DFT results

## a regular In-O bond near the interface of amorphous SiO2 on amorphous InGaZnO4 (model 2), 0.4 Å into the amorphous SiO2 from interface 1, total charge 0, reaction: among the atoms of In-O + HCl, a step that breaks In-O, In-O and In-O and forms In-O, In-O, In-Cl and Zn-O
r2SCAN+rVV10 + transition-state theory with a kT/h prefactor results
remark: one path at one site in one model; a more direct path may be much lower; an end point may not be fully relaxed; may include a change elsewhere in the stack; not checked against measurements
log10 of the forward rate per second (at 125 °C): 5.7
log10 of the forward rate per second (at 400 °C): 8.9
log10 of the reverse rate per second (at 125 °C): 6.3
log10 of the reverse rate per second (at 400 °C): 9.3

## •C≡C3 dangling-bond defect centered on a top-layer Si site near the SiO2/4H-SiC{0001} interface (model 4), 0.9 Å into the 4H-SiC from interface 1, the Si face, (0001), of 4H-SiC against SiO2, total charge 0, reaction: among the atoms of C• + NH3, a step that breaks Si-N and forms C-N
r2SCAN+rVV10 + transition-state theory with a kT/h prefactor results
remark: one path at one site in one model; a more direct path may be much lower; not checked against measurements
log10 of the forward rate per second (at 125 °C): 5.1
log10 of the forward rate per second (at 400 °C): 8.5

## regular Al-O bond near the interface of Al2O3 on GaN(0001), 1.6 Å into the amorphous Al2O3 from interface 1, the Ga face, (0001), of GaN against Al2O3, total charge 0, reaction: among the atoms of Al-O + HF, a step that breaks O-Al, Al-O and O-Al and forms Ga-O, O-Al, O-Al, O-Al, Al-O and Al-F
HISS + transition-state theory with a kT/h prefactor results
remark: one path at one site in one model; a more direct path may be much lower; not checked against measurements
log10 of the forward rate per second (at 125 °C): -0.4
log10 of the forward rate per second (at 400 °C): 5.3
log10 of the reverse rate per second (at 125 °C): -3.8
log10 of the reverse rate per second (at 400 °C): 3.3